DFT results

According to PBEsol, bismuth substituting for vanadium ($\mathrm{Bi_{V}}$) in a sheet of VS$_{2}$ (sublattice concentration 1/12) has an average DOS within approximately ±0.4 eV of the Fermi level of 0.559 states/eV per atom.

At the PW91 level, the (010) surface of Ta$_{2}$NbN$_{3}$ in Imm2 (d$_{slab}$ = 4.5 Å) shows an average DOS within approximately ±0.2 eV of the Fermi level of 0.698 states/eV per atom.

At the AM05 level, HfSn$_{2}$S$_{2}$Se$_{4}$ in Cm (remark: doubtful: the gap is so narrow that the bands may be inverted) shows a directional harmonic mean hole mass ⟨1/m$_{h}$*⟩⁻¹ of 0.336 m_0.

According to PBE+D3, a neutral C vacancy (next to 3 C and 1 Si) in SiC3 in R3m (under -0.75% of biaxial strain in the (0001) plane ({111} on the underlying cubic axes), 28-atom cell, Si-rich) (remark: doubtful: it includes the strain energy of another functional's geometry) has an energy of formation of 3.24 eV.

According to PBEsol, Ga2AlAsSb2 in P3m1 has a G$_{Hill}$ of 31.15 GPa, a Young's modulus (Voigt–Reuss–Hill average) of 78.91 GPa, a second-order elastic constant C$_{11}$ of 101.0 GPa, a second-order elastic constant C$_{12}$ of 36.38 GPa, a second-order elastic constant C$_{13}$ of 29.94 GPa and a second-order elastic constant C$_{33}$ of 112.2 GPa.

According to PBEsol, a neutral vacancy on the titanium sublattice ($\mathrm{V_{Ti}}$) in NaTiO$_{2}$ in R3m (28-site supercell, all Δμ = 0 relative to the elemental phases) has an energy of formation of 1.44 eV.

According to SCAN, the (010) surface of InAl$_{2}$As$_{3}$ in Imm2 (d$_{slab}$ = 18.7 Å) (remark: doubtful: it includes the strain energy of another functional's geometry) has a surface energy of 0.85 J m-2.

At the PBE level, ordered Zr$_{0.5}$Ti$_{0.5}$N in P4/mmm shows an average DOS within approximately ±0.4 eV of the Fermi level of 0.408 states/eV per atom.